Calculated properties

Compound, Space group, Functional, Result
PtNd, No. 62, r2SCAN meta-GGA, elastic constant C11 124 GPa; elastic constant C12 87.1 GPa; elastic constant C13 72.6 GPa; elastic constant C22 138 GPa; elastic constant C23 92.6 GPa; elastic constant C33 151 GPa
RaAg2GeSe4, I222, r2SCAN+rVV10, Se 4p-band center vs. VBM (occupied states) -3.35 eV
AgLa2Si3, No. 44, r2SCAN meta-GGA, computed E_g 0.00 eV
Zr6ZnN4, No. 63, r2SCAN meta-GGA, bare Drude plasma energy 3.20 eV; smallest principal value of unscreened ħω_p 2.16 eV; lowest-energy plasmon 15.73 eV; Q_LSP (−ε′/ε″) at 633 nm 0.21; solar absorptance of an opaque sample 42 %; daylight transmission at 10 nm thickness 27 %